First-principles data

| formula | system | method | remark | result |
|---|---|---|---|---|
| TiN(100) slab, initially bare, with I surface coverage of 2.8 atoms per square nanometre | simulation cell with a 0.71 nm² cross-section parallel to the surface | r2SCAN+rVV10 | - | mean Bader charge before modification of surface Ti bonded to 1 I of the added atoms 1.84 e; mean QTAIM (Bader) atomic charge of surface Ti in the modified surface, 1 added I attached 1.90 e; mean interatomic distance, prior to modification, along the Ti–N back bonds that stay intact, for surface Ti binding 1 added I 2.092 Å; mean interatomic distance along intact Ti–N back bonds in the modified surface, for surface Ti binding 1 added I 2.142 Å |
| initially clean m-ZrO2(001) after O → 2 Br exchange at 2.8 O/nm² (rearranged structure) | simulation cell with a 1.07 nm² cross-section parallel to the surface | r2SCAN+rVV10 | a rebuilt layer, which a real surface needn't reach | mean Bader charge before modification of surface Zr bonded to 2 Br of the added atoms 2.61 e; mean QTAIM (Bader) atomic charge of surface Zr in the modified surface, 2 added Br attached 2.56 e; mean interatomic distance, prior to modification, along the Zr–O back bonds that stay intact, for surface Zr binding 2 added Br 2.133 Å; mean interatomic distance along intact Zr–O back bonds in the modified surface, for surface Zr binding 2 added Br 2.129 Å |
| reconstructed hydroxylated tetragonal SrTiO3(001) with SrO termination, μ2-OH bridging two Sr plus lattice OH, after adsorption of 5.0 HF/nm² | simulation cell with a 1.21 nm² cross-section parallel to the surface | r2SCAN+rVV10 | a rebuilt layer, which a real surface needn't reach | mean Bader charge of lifted surface O bonded to 1 H from the added atoms, before modification -1.41 e; average Bader charge after modification on lifted surface O bonded to 1 added H -1.24 e; ⟨d(O–Sr)⟩ before modification (unbroken back bonds, lifted surface O bound to 1 added H) 2.532 Å; mean intact O–Sr back-bond length after modification for a raised surface O atom bound to 1 added H 2.775 Å |
| surface formed by adsorbing HCl on bare InP(110) at an areal density of 8.2 nm⁻² | simulation cell with a 1.47 nm² cross-section parallel to the surface | r2SCAN+rVV10 | a rebuilt layer, which a real surface needn't reach | mean Bader charge of lifted surface P bonded to 3 H from the added atoms, before modification -0.82 e; average Bader charge after modification on lifted surface P bonded to 3 added H 1.65 e |
| rearranged F-containing amorphous HfO2 after replacement of 1.7 O/nm² with 2 F each | simulation cell with a 1.20 nm² cross-section parallel to the surface | r2SCAN+rVV10 | a rebuilt layer, which a real surface needn't reach; one patch of a glass that a learned potential made | mean Bader charge before modification of surface Hf bonded to 1 F of the added atoms 2.72 e; mean QTAIM (Bader) atomic charge of surface Hf in the modified surface, 1 added F attached 2.77 e; initial average length of the back bonds to fluorine and oxygen left intact by the modification, for surface hafnium that binds 1 of the introduced fluorine atoms 2.118 Å; average bond length d_avg of unbroken back bonds to F and O (modified surface, surface Hf bonded to 1 added F) 2.179 Å |
| initially unpassivated tungsten (100) surface with fluorine adsorbed to an areal density of 30.0 atoms/nm² | simulation cell with a 0.80 nm² cross-section parallel to the surface | r2SCAN+rVV10 | a rebuilt layer, which a real surface needn't reach; r2SCAN+rVV10's magnetism here may be an artefact | mean Bader charge of lifted surface W bonded to 6 F from the added atoms, before modification -0.11 e; average Bader charge after modification on lifted surface W bonded to 6 added F 3.41 e |
| initially clean α-Al2O3(1-102) slab in which 4.1 oxygen atoms per nm² have each been exchanged for 2 Cl | simulation cell with a 1.22 nm² cross-section parallel to the surface | r2SCAN+rVV10 | a rebuilt layer, which a real surface needn't reach | mean Bader charge before modification of surface Al bonded to 1 Cl of the added atoms 2.58 e; mean QTAIM (Bader) atomic charge of surface Al in the modified surface, 1 added Cl attached 2.57 e; mean interatomic distance, prior to modification, along the Al–O back bonds that stay intact, for surface Al binding 1 added Cl 1.899 Å; mean interatomic distance along intact Al–O back bonds in the modified surface, for surface Al binding 1 added Cl 1.878 Å |
| surface formed by adsorbing HBr on bare Cu2O(111) at an areal density of 2.4 nm⁻² | simulation cell with a 1.24 nm² cross-section parallel to the surface | r2SCAN+rVV10 | a rebuilt layer, which a real surface needn't reach | mean Bader charge before modification of surface Cu bonded to 1 Br of the added atoms 0.32 e; mean QTAIM (Bader) atomic charge of surface Cu in the modified surface, 1 added Br attached 0.51 e; mean length of the intact back bonds to Cu, O before the modification (surface Cu bonded to 1 Br of the added atoms) 2.373 Å; mean length of the intact back bonds to Cu, O after the modification (surface Cu bonded to 1 Br of the added atoms) 2.557 Å |